First-principles data

compound & symmetry & system & theory & remark & mean in-plane stress, positive in tension [GPa] \\
\hline
SiSn & Cm & +3% biaxial strain in the (001) plane, other dimensions held & GGA-PBEsol & - & 3.783 \\
tetragonal TlGaBi$_{2}$ & P4/mmm, No. 123 & +1% biaxial strain in the (001) plane & GGA-PBEsol & - & 0.553 \\
orthorhombic Cd$_{4}$S$_{3}$Te & Amm2, No. 38 & +3% biaxial strain in the (010) plane, other dimensions held & GGA-PBE & - & 2.817 \\
orthorhombic In$_{4}$PAs$_{3}$ & Pmm2, No. 25 & +3.6% biaxial strain in the (001) plane & DFT-LDA & - & 2.569 \\
trigonal Cd$_{2}$Zn$_{6}$S$_{7}$Se & P3m1, No. 156 & -1.6% biaxial strain in the (0001) plane & GGA-PBEsol & doubtful & -2.185 \\
tetragonal NiCu & I4$_{1}$/amd, No. 141 & +0.75% biaxial strain in the (001) plane & GGA-PBE & doubtful & 0.878 \\
Ge2Ga2Te5 & P-3m1 & +2% biaxial strain in the (0001) plane & rev-vdW-DF2 & - & 1.299 \\
wurtzite gallium nitride & - & +3% biaxial strain in the (11-20) plane & GGA-PBEsol & doubtful & 10.80 \\
rhombohedral ScInN$_{2}$ & R$\bar{3}$m, No. 166 & +3% biaxial strain in the (11-20) plane, other dimensions held & GGA-PBEsol & - & 12.30 \\
trigonal Ge$_{3}$Si & P3m1, No. 156 & +2.4% biaxial strain in the (0001) plane & r2SCAN meta-GGA & - & 4.266 \\
hexagonal SnSiO$_{4}$ & P6$_{3}$, No. 173 & -3% biaxial strain in the (0001) plane, other dimensions held & rigid-ion Morse (force field) & - & -1.910 \\
orthorhombic LaYTe$_{6}$ & Amm2, No. 38 & +2.4% biaxial strain in the (001) plane, other dimensions held & PBE+D3(BJ) & - & 3.294 \\